Simulation summary

One impact of a neutral 5 eV F atom on Si(100)-(2×1):Br with one Br per dimer Si atom (normal incidence, impact parameter 0.93 Å to Br (2.1 Å above the top) and 0.70 Å to Si (at the top), slab at 0 K, depths below the host's highest atom, negative above it) was studied in r²SCAN molecular dynamics (remark: one trajectory, not a mean), where its kinetic energy of the projectile (at 1.2 fs) equals 5.46 eV, its kinetic energy of the projectile (at 9.6 fs) equals 5.56 eV, its kinetic energy of the projectile (at 18 fs) equals 5.72 eV, its kinetic energy of the projectile (at 26.4 fs) equals 4.34 eV, its kinetic energy of the projectile (at 30.9 fs) equals 2.34 eV and its kinetic energy of the projectile (at 38.3 fs) equals 3.08 eV.